First-principles data

When RuTa [Pmma, No. 51] is calculated with r2SCAN meta-GGA, the resistivity times mean free path along worst axis is 44.6 ×10⁻¹⁶ Ω m².
When Ca2La3Bi3 [P63/mcm] is calculated with r²SCAN+rVV10, the electrons per atom (filled shells, La 5d) is 2.2, the band centre from the Fermi level (filled shells, La 5d) is -1.81 eV, the electrons per atom (filled shells, La 4f) is 0.1, the band centre from the Fermi level (filled shells, La 4f) is -1.76 eV, the electrons per atom (filled shells, Bi 6s) is 1.7 and the band centre from the Fermi level (filled shells, Bi 6s) is -11.19 eV.
We ran r2SCAN meta-GGA on Y2PdCu [P21/m] and found that its absorption of a small sphere in water (400 to 700 nm) is 27 μm²/μm³ and its absorption of a small sphere in water (700 to 1350 nm) is 6.2 μm²/μm³.
We ran r²SCAN+rVV10 on Zr₆FeBr₁₄ [Cmce, No. 64] and found that its calculated least direct gap is 1.65 eV.